crystal	system	method	remark	result
W(110), with half a layer of O in threefold hollows (2×1)	reaction MoO2Cl2 → MoO2Cl* + Cl* at a full inhibitor layer of aniline (bound by aniline → C6H6N* + ½ H2; 3.5 per nm²), less one molecule per cell,, 1.70 nm² cell	r²SCAN+rVV10	not checked against measurements; an unconfirmed saddle	transition-state energy (relative to the separated reactants) -2.14 eV; activation barrier (from the adsorbed state) 0.56 eV; shift of the transition-state energy by the inhibitor (inhibited less uninhibited surface, each at its best site) 0.12 eV
TiN (100), bare	reaction Mo(CO)6 → Mo(CO)5* + CO* at a full inhibitor layer of hexafluoroacetylacetone (enol) (bound by Hhfac → C5HO2F6* + ½ H2; 2.8 per nm²), surface cell area 1.78 nm²	rev-vdW-DF2//r²SCAN+rVV10	not checked against measurements; from a constrained structure, not a true saddle	transition-state energy (relative to the separated reactants) 4.95 eV; shift of the transition-state energy by the inhibitor (inhibited less uninhibited surface, each at its best site) 5.52 eV
bare copper(111)	reaction Ru(EtCp)2 → C14H17Ru* + H* (by C-H scission; Ru(EtCp)2 = bis(ethylcyclopentadienyl)ruthenium) at a full inhibitor layer of p-toluidine (bound by toluidine → C7H8N* + ½ H2; 4.0 per nm²), less one molecule per cell,, surface cell area 1.48 nm²	r²SCAN+rVV10	not checked against measurements; an unconfirmed saddle; the inhibitors move aside, over an unknown barrier	transition-state energy (relative to the separated reactants) 0.45 eV; activation barrier (from the adsorbed state) 1.27 eV; shift of the transition-state energy by the inhibitor (inhibited less uninhibited surface, each at its best site) 0.49 eV
hydroxylated wurtzite ZnO(0001), with 5.6 bridging OH per nm²	reaction HfCp(NMe2)3 → Hf(C5H5)(NMe2)2* + NMe2* (HfCp(NMe2)3 = (cyclopentadienyl)tris(dimethylamido)hafnium), 1.08 nm² cell	rev-vdW-DF2//r²SCAN+rVV10	r2SCAN+rVV10 missed its lab check on barriers; the polar slab has an unscreened field; the saddle may be that of another motion	transition-state energy (relative to the separated reactants) -1.15 eV
hydroxylated rutile SnO2(110), with 4.7 terminal OH and 4.7 bridging OH per nm²	reaction O-H* + RuCp2 → O-Ru(C5H5)* + CpH (RuCp2 = bis(cyclopentadienyl)ruthenium), surface cell area 1.29 nm²	optB88-vdW//r²SCAN+rVV10	r2SCAN+rVV10 missed its lab check on barriers; other bonds change too; sensitive to the slab's thickness	transition-state energy (relative to the separated reactants) 0.78 eV
bare ruthenium(0001)	reaction Co(iPr-amd)2 → Co(iPr-amd)* + iPr-amd* (Co(iPr-amd)2 = bis(N,N'-diisopropylacetamidinato)cobalt), surface cell area 1.57 nm²	RPBE//r²SCAN+rVV10	r2SCAN+rVV10 missed its lab check on barriers; a higher saddle may lie on the way; crowded by its periodic images	transition-state energy (relative to the separated reactants) 1.01 eV
Si(100)(2×1) saturated with one OH/H pair per dimer (all OH on one side of the row)	reaction O-[C3H9Si]* + HfCl4 → O-HfCl3* + [C3H9Si]Cl at a full inhibitor layer of (dimethylamino)trimethylsilane (bound by SiMe3(NMe2) + H* → SiC3H9* + C2H7N; 3.4 per nm²), surface cell area 1.18 nm²	r²SCAN+rVV10	not checked against measurements; from a constrained structure, not a true saddle	transition-state energy (relative to the separated reactants) 3.04 eV; activation barrier (from the adsorbed state) 3.34 eV
bare tantalum(110)	reaction MoF6 → MoF4* + F* + F* (in which further bonds part too), surface cell area 1.23 nm²	r²SCAN+rVV10	this method missed its lab check on barriers; a higher saddle may lie on the way; a lower path may exist; from a constrained structure, not a true saddle; its electronic state is in doubt; other bonds change too; the path was followed in a higher electronic state	transition-state energy (relative to the separated reactants) -4.27 eV
amorphous TiO2 with 4.1 OH per nm², carrying the product of O-H* + RuCp2 → O-Ru(C5H5)* + CpH	reaction Ru(C5H5)* + H2 → RuH* + CpH, 1.46 nm² cell	rev-vdW-DF2//r²SCAN+rVV10	not checked against measurements; a higher saddle may lie on the way; one patch of a glass that a learned potential made; the reference surface relaxed to a lower form	transition-state energy (relative to the separated reactants) 0.95 eV
(0001) facet of hexagonal La2O3 bearing 10.0 hydroxyl (OH) groups per square nanometer	reaction [C4H9S]* + HfCl4 → Cl* + [C4H9S]HfCl3 at a full inhibitor layer of butanethiol (bound by BuSH + OH* → C4H9S* + H2O; 5.8 per nm²), less one molecule per cell,, surface cell area 1.20 nm²	rev-vdW-DF2//r²SCAN+rVV10	not checked against measurements; from a constrained structure, not a true saddle; other bonds change too; the slab has a lower form; the surface has many forms, and lower ones may exist; the true top may be higher	transition-state energy (relative to the separated reactants) 0.48 eV; activation barrier (from the adsorbed state) 0.97 eV
Cu2O(100) with 5.6 bridging OH per nm² (a model of copper's native oxide), carrying the product of Ru(cymene)(chd) → C16H21Ru* + H* (by C-H scission, and then H2O leaves to the gas, taking the surface's OH with it)	reaction Ru(cymene)(C6H7)* + H2 → Ru(C6H7)(H2)* + cymene (with the co-reactant's H-H bond parted), surface cell area 1.43 nm²	r²SCAN+rVV10	not checked against measurements; a lower path may exist; from a constrained structure, not a true saddle; the precursor's own reaction is doubtful	transition-state energy (relative to the separated reactants) 1.46 eV
wurtzite CoO(0001) with 5.7 bridging OH per nm² (a model of cobalt's native oxide)	reaction Ru(tmm)(CO)3 → Ru(tmm)(CO)2* + CO (Ru(tmm)(CO)3 = tricarbonyl(trimethylenemethane)ruthenium) at a full inhibitor layer of (dimethylamino)trimethylsilane (bound by SiMe3(NMe2) + H* → SiC3H9* + C2H7N; 2.8 per nm²), less one molecule per cell,, 1.40 nm² cell	rev-vdW-DF2//r²SCAN+rVV10	not checked against measurements; this method nearly closes the oxide's gap	transition-state energy (relative to the separated reactants) 1.17 eV; activation barrier (from the adsorbed state) 1.81 eV; shift of the transition-state energy by the inhibitor (inhibited less uninhibited surface, each at its best site) 0.27 eV; reaction energy (from the separated reactants to the adsorbed products) 0.83 eV; reaction energy (from the separated reactants to the separated products) 0.72 eV
bare platinum(111)	reaction Ru(dmpd)2 → C14H21Ru* + H* (by C-H scission; Ru(dmpd)2 = bis(2,4-dimethylpentadienyl)ruthenium), surface cell area 1.07 nm²	optB88-vdW//r²SCAN+rVV10	r2SCAN+rVV10 missed its lab check on barriers; a higher saddle may lie on the way; its electronic state is in doubt	transition-state energy (relative to the separated reactants) -1.13 eV
bare iridium(111)	reaction Ru(tmm)(CO)3 → C7H5O3Ru* + H* (by C-H scission; Ru(tmm)(CO)3 = tricarbonyl(trimethylenemethane)ruthenium) at a full inhibitor layer of (dimethylamino)trimethylsilane (bound by SiMe3(NMe2) → SiC5H14N* + ½ H2; 1.9 per nm²), less one molecule per cell,, surface cell area 1.59 nm²	r²SCAN+rVV10	not checked against measurements; other bonds change too	transition-state energy (relative to the separated reactants) -3.84 eV; shift of the transition-state energy by the inhibitor (inhibited less uninhibited surface, each at its best site) -0.86 eV; reaction energy (from the separated reactants to the adsorbed products) -4.26 eV
hydroxylated monoclinic HfO2(-111) surface with 2.3 terminal and 2.3 bridging OH groups per nm²	reaction Hf(NMe2)4 → Hf(NMe2)3* + NMe2* (Hf(NMe2)4 = tetrakis(dimethylamido)hafnium) at a full inhibitor layer of (dimethylamino)trimethylsilane (bound by SiMe3(NMe2) + H* → SiC3H9* + C2H7N; 3.1 per nm²), surface cell area 1.31 nm²	ωB97M-V//r²SCAN+rVV10	not checked against measurements; from a constrained structure, not a true saddle	transition-state energy (relative to the separated reactants) 3.53 eV; activation barrier (from the adsorbed state) 4.29 eV; shift of the transition-state energy by the inhibitor (inhibited less uninhibited surface, each at its best site) 6.06 eV
OH-terminated amorphous SiO2 (4.1 OH nm⁻²)	reaction O-H* + NiCp2 → O-Ni(C5H5)* + CpH (NiCp2 = bis(cyclopentadienyl)nickel) at a full inhibitor layer of (dimethylamino)trimethylsilane (bound by SiMe3(NMe2) + H* → SiC3H9* + C2H7N; 2.8 per nm²), less one molecule per cell,, surface cell area 1.45 nm²	r²SCAN+rVV10	not checked against measurements; one patch of a glass that a learned potential made; the slab has a lower form	transition-state energy (relative to the separated reactants) 0.57 eV; activation barrier (from the adsorbed state) 1.25 eV; shift of the transition-state energy by the inhibitor (inhibited less uninhibited surface, each at its best site) 0.36 eV; reaction energy (from the separated reactants to the adsorbed products) -0.25 eV; reaction energy (from the separated reactants to the separated products) 0.69 eV
bare molybdenum(110)	reaction [C8H17O3P]H* + MoO2Cl2 → [C8H17O3P]MoOCl2(OH)* at a full inhibitor layer of octylphosphonic acid (bound by OctPO3H2 → PC8H18O3* + ½ H2; 5.9 per nm²), less one molecule per cell,, surface cell area 1.54 nm²	r²SCAN+rVV10	not checked against measurements; an unconfirmed saddle; other bonds change too; the reference layer relaxed to a lower form	transition-state energy (relative to the separated reactants) -0.16 eV; activation barrier (from the adsorbed state) 0.71 eV
bare cubic TaN(100), distorted	reaction Ta(NMe2)5 → Ta(NMe2)4* + NMe2* (Ta(NMe2)5 = pentakis(dimethylamido)tantalum), 1.54 nm² cell	RPBE//r²SCAN+rVV10	r2SCAN+rVV10 missed its lab check on barriers; a higher saddle may lie on the way; a structure isn't fully relaxed; its electronic state is in doubt; the ideal slab's distortion is peculiar to this cell; the saddle covers only part of the step; the saddle may be that of another motion	transition-state energy (relative to the separated reactants) 1.42 eV; largest barrier from a minimum on the path itself 1.53 eV
pristine C54-TiSi2(001)	reaction C4H10O3P* + H2O → BuPO3H2 + OH* at a full inhibitor layer of butylphosphonic acid (bound by BuPO3H2 → PC4H10O3* + H*; 3.8 per nm²), surface cell area 1.57 nm²	rev-vdW-DF2//r²SCAN+rVV10	r2SCAN+rVV10 missed its lab check on layers' densities and losses; the saddle may be that of another motion; the slab has a lower form	transition-state energy (relative to the separated reactants) 0.17 eV
amorphous Al2O3 surface with an OH density of 7.2 nm⁻² and chemisorbed O-Co(C5H5)* formed when cobaltocene reacts at O-H* and releases CpH	reaction Co(C5H5)* + H2 → CoH* + CpH, surface cell area 1.11 nm²	ωB97M-V//r²SCAN+rVV10	not checked against measurements; a spin crossing wasn't calculated; its electronic state is in doubt; one patch of a glass that a learned potential made; the precursor's own reaction is doubtful; the reference surface isn't in its lowest form; the reference surface relaxed to a lower form; the slab has a lower form; the surface rearranged as it relaxed	transition-state energy (relative to the separated reactants) 1.38 eV
a-Si3N4 with 4.3 NH2/nm² and 4.3 NH/nm²	reaction Mo(CO)6 → MoC6O6(NH2)* (in which the surface's Si-N bond parts, with what it took from the surface in brackets) at a full inhibitor layer of octylphosphonic acid (bound by OctPO3H2 + NH2* → PC8H18O3* + NH3; 4.3 per nm²), surface cell area 1.16 nm²	ωB97M-V//r²SCAN+rVV10	not checked against measurements; from a constrained structure, not a true saddle; its edge-sharing tetrahedra may be unusually reactive; one patch of a glass that a learned potential made; other bonds change too; the slab has a lower form	transition-state energy (relative to the separated reactants) 7.80 eV; activation barrier (from the adsorbed state) 8.34 eV; shift of the transition-state energy by the inhibitor (inhibited less uninhibited surface, each at its best site) 6.63 eV
amorphous MoO3, OH coverage 4.1 nm⁻² (native MoOx model)	reaction [C5H4N]H* + Ru(EtCp)2 → [C5H4N]Ru(EtCp)* + EtCpH (Ru(EtCp)2 = bis(ethylcyclopentadienyl)ruthenium) at a full inhibitor layer of pyridine (bound by pyridine → C5H4N* + H*; 2.0 per nm²), surface cell area 1.46 nm²	rev-vdW-DF2//r²SCAN+rVV10	not checked against measurements; a structure isn't fully relaxed; from a constrained structure, not a true saddle; its electronic state is in doubt; one patch of a glass that a learned potential made	transition-state energy (relative to the separated reactants) 2.15 eV; activation barrier (from the adsorbed state) 3.12 eV
bare Rh(111)	reaction MoCl5 → MoCl4* + Cl* at a full inhibitor layer of aniline (bound by aniline → C6H6N* + ½ H2; 3.0 per nm²), less one molecule per cell,, 0.99 nm² cell	rev-vdW-DF2//r²SCAN+rVV10	not checked against measurements; its electronic state is in doubt; other bonds change too; r2SCAN+rVV10's magnetism here may be an artefact; the inhibitors move aside, over an unknown barrier	transition-state energy (relative to the separated reactants) -2.54 eV; shift of the transition-state energy by the inhibitor (inhibited less uninhibited surface, each at its best site) 1.63 eV; reaction energy (from the separated reactants to the adsorbed products) -2.95 eV
amorphous WO3 with 4.1 OH per nm² (a model of tungsten's native oxide)	reaction C5H13O3Si* + H2 → C5H14O3Si + H* at a full inhibitor layer of trimethoxy(propyl)silane (bound by Si(nPr)(OMe)3 + H* → SiC5H13O2* + CH4O; 2.0 per nm²), 1.46 nm² cell	rev-vdW-DF2//r²SCAN+rVV10	r2SCAN+rVV10 missed its lab check on layers' densities and losses; one patch of a glass that a learned potential made; the reference surface relaxed to a lower form	transition-state energy (relative to the separated reactants) 1.98 eV; reaction energy (from the separated reactants to the adsorbed products) 1.45 eV; reaction energy (from the separated reactants to the separated products) 2.12 eV; desorption energy of the gaseous product 0.67 eV